DFT results

Compound & Method & Remark & Result \\
\hline
W(110) on Ga2O3(0001) (corundum structure) & r2SCAN+rVV10 & this method failed a lab check: a work of adhesion's change between two substrates & work of interfacial separation per unit area 1.69 J/m²; work of adhesion (lesser of the work of separation and twice the metal surface energy) 1.69 J/m²; contact angle 125 ° \\
pyrochlore La$_2$Zr$_2$O$_7$(110)/chalcopyrite CuAlTe$_2$(110) interface & r2SCAN+rVV10 & - & interface separation energy 0.599 J/m²; smallest cross-interface atomic separation 1.73 Å; interface dipole -1.16 eV \\